Formula	Case	Functional	Remark	Shortest bond from adsorbate Br to surface Ti [Å]
HBr on the bare TiC(100) surface	undissociated, 0.82 molecules/nm²	rev-vdW-DF2	at best metastable, as a reacted form is lower in r2SCAN+rVV10	3.01